First-principles data

* luzonite Ga3AlAs4 (P-43m), interstitial Li, an ordered alloy, with the pure elements as reservoirs: HSE (remark: a lower state may be missing; not checked against measurements) ΔHf (EF = E_VBM + Eg/2) -0.39 eV, stable charge state q at midgap EF 1 e, formation energy at the VBM for charge state +1 -1.23 eV
* aqueous oxidation of the Si-Si bond of SiH2-SiH2 in the ring SiH2(SiH2)5 (a cluster model of amorphous silicon) by peracetic acid, one-step oxidation, [etchant] = 1 M, 3 extra explicit H2O: B3LYP-D4/C-PCM (remark: this method missed its lab check) rise in G at 25 °C evaluated between the same two points as the ωB97M-V barrier 111.0 kJ/mol
* GaN (gallium nitride), Cd–Cd defect pair (Cd_{Ga}–Cd_{Ga}), charge +1, spin 3/2, about C1 symmetry, nucleus: Ga with 4 N at 1.94 Å, 5.18 Å from the atom with the most spin: PBEsol on HSE06 geometries (remark: the isotropic part lacks core polarization) A_iso(⁶⁹Ga) -13.5 MHz, Ga-69 dipolar hyperfine constant A_dip (A∥ = A_iso + 2A_dip) 0.40 MHz
* splitting of surface-bound Si3H8 into adsorbed SiH3SiH2SiH2 and one hydrogen adatom on the silicon-terminated (110) face of Mo3Si precovered with 5.9 iodine atoms per square nanometer, supercell area of 1.35 nm²: r2SCAN+rVV10//rev-vdW-DF2 (remark: not checked against measurements; it may split as it lands) reaction energy for separately adsorbed reactants and products 0.46 eV
* Mo(110)/m-HfO2(010)/Mo(110) stack with 5.6 extra O atoms per nm², Hf atom (bonded to 6 O at 2.02 to 2.21 Å and 1 H at 2.15 Å; bonded to the added H; 3.2 Å into the monoclinic HfO2(010) from the electrode's outer plane) at H on O's site (1.8 Å into the monoclinic HfO2(010) from the electrode's outer plane) in a stack: r2SCAN ΔSCF (remark: atoms' shifts narrowly missed their lab check; one small model of the interface; a final state screened by an electron from the metal, up to 1 eV under the poorly screened one; the shift's zero is unsure by a few tenths of an eV; the frozen core made Hf's shifts 21% too large in test molecules) Hf 4f XPS chemical shift relative to the average binding energy 3–5.5 Å from the metal electrode in defect-free monoclinic HfO2(010) -0.35 eV
* hydrogen transfer to the surface (SiH3Cl* → SiH2Cl* + H*) on Si-terminated TaSi2(10-12) with an initial Si adatom density of 11.8 nm⁻², supercell area of 1.53 nm²: rev-vdW-DF2 (remark: this method missed its lab check on clean surfaces' barriers; it binds differently on the clean surface) ΔΔE_TS (covered − clean, each vs. gas phase) 1.03 eV
* reaction ZrCpCl3(g) + 2 SiH3CH3(g) → ZrSi2(s) + CpH(g) + 2 CH4(g) + 3 HCl(g): r2SCAN+rVV10//rev-vdW-DF2 (remark: this method missed its lab check, putting depositions too far uphill) electronic energy of reaction 3.06 eV, free energy change of the reaction at 200 °C, 1 bar of each gas 1.54 eV, free energy change of the reaction at 300 °C, 1 bar of each gas 1.21 eV, free energy change of the reaction at 400 °C, 1 bar of each gas 0.89 eV
* hafnon (hafnium silicate), B–Y defect pair (B_{Si}–Y_{Hf}), lowest-energy structure taken separately for each charge: HSE (remark: not checked against measurements) E(0/1-) - E_VBM 1.55 eV, pressure derivative of the (0/-1) level position above the valence-band maximum -18 meV/GPa, shift per unit pressure of the (0/-1) trap depth measured from the conduction band edge, EC − ET 43 meV/GPa
* gaseous Ni(MeCp)2, name: bis(methylcyclopentadienyl)nickel: G0W0@ωB97X-D3(BJ)//ωB97X-D3(BJ) (remark: not checked against measurements) ionization energy of occupied level 7, counted from the highest, degenerate levels grouped 9.9 eV, ionization energy of occupied level 8, counted from the highest, degenerate levels grouped 10.3 eV, ionization energy of occupied level 9, counted from the highest, degenerate levels grouped 11.7 eV, ionization energy of occupied level 10, counted from the highest, degenerate levels grouped 12.1 eV, ionization energy of occupied level 11, counted from the highest, degenerate levels grouped 12.2 eV, ionization energy of occupied level 12, counted from the highest, degenerate levels grouped 12.3 eV
* RhSi (Pnma), interstitial Ge: r²SCAN (remark: not checked against measurements; it pushes an atom of Si off its site) solution energy of Ge relative to bulk Ge 2.83 eV
* breaking of the Si-N bond by H2PO4⁻(aq) in SiN_x modeled as the cluster Si(NHSiH3)(NH2)2-NH2, associative pathway, 3 additional explicit waters, etchant concentration 1 mol/L: LC-ωPBE-D3(BJ)/SMD//B3LYP-D4 (remark: this method missed its lab check) Gibbs energy change ΔG for forming the prereaction complex from the separated reactants at 25 °C 6.1 kJ/mol, Gibbs free energy change at 25 °C from the separated reactants to transition state 1 (Si-O bond-forming step) 23.1 kJ/mol, ΔGIM relative to the sum of the isolated reactants (adduct intermediate, T = 25 °C) -28.9 kJ/mol, Gibbs free energy of TS2 (Si–N bond cleavage) relative to the separated reactants at 25 °C -16.0 kJ/mol, ΔGPC relative to isolated reactants (T = 25 °C) -62.2 kJ/mol
* a-HfO2 with F coverage of 6.7 nm⁻², Al atom (bonded to 3 C, and to O of the surface) of intact adsorbed AlEt3, areal coverage of 0.84 per square nanometer: HSE06 ΔSCF on r2SCAN+rVV10 geometries (remark: not checked against measurements; one small patch, and a learned potential made the glass; the surface is metastable, as it has a lower form) Al 2p3/2 core-electron binding energy shift (ΔCEBE) from Al attached to 3 C in gaseous Al(C2H5)3 -0.82 eV
* Nb on Ti's site in amorphous Ti38B25N37, mean over sites: RPBE on r2SCAN geometries (remark: not checked against measurements; a learned potential made the glass; the electronic state varies in some hops; sites were chosen for an easy hop of the host's atom) ΔE‡ for the hop into a neighboring Ti vacancy 1.56 eV, activation energy offset from titanium self-diffusion by vacancy hopping (migration energy difference minus vacancy binding energy) 0.42 eV
* O3* on C2H5-precovered Ru(10-15), 5.9 C2H5 nm⁻², supercell area of 1.35 nm²: RPBE//rev-vdW-DF2 (remark: the same calculation in rev-vdW-DF2 missed its lab check on clean surfaces; includes a transfer of charge that depends on the cell, and is probably overstated; an adsorbed state may be short-lived; only a state on top of the layer, and a chemisorbed one may have been missed; it may split as it lands; the layer has a lower arrangement that the search missed; the search may have missed a lower arrangement of the layer) adsorption energy E_ads (negative = bound) -0.15 eV
* bare monoclinic ZrO2(-111), C atom (bonded to 3 H and In, and to Zr of the surface) of intact adsorbed InMe3, coverage 0.75 per nm²: r2SCAN ΔSCF on r2SCAN+rVV10 geometries (remark: its lab check passed, but had no case like this) binding energy Eb of the carbon 1s level with respect to the vacuum level of the surface without adsorbates (calibrated to one measured line) 288.38 eV
* Y interstitial in hydrogenated amorphous silicon carbonitride (a-SiCN:H, 21 at.% H), q = +1, EF = Eg/2 above the VBM, average of the lowest-energy sites of all cells: r2SCAN+rVV10 on r2SCAN geometries (remark: not checked against measurements; the glass is a bond-switching model; the guest binds to a flaw of the glass in some cells; the glass settled further in some cells) solution energy referenced to bulk Y -2.53 eV, solution energy relative to an isolated Y atom -6.86 eV